DFT results

Compound; Space group; Theory; Single-crystal elastic constant C44 [GPa]; ν_VRH; Longitudinal wave speed cL in a polycrystal [km/s]; S-wave velocity of the polycrystalline material [km/s]; Elastic Debye temperature θD [K]
Cd7ZnSe8; P3m1; PET-OMat-S (machine-learned potential); 14.38; 0.344; 3.549; 1.731; 188.2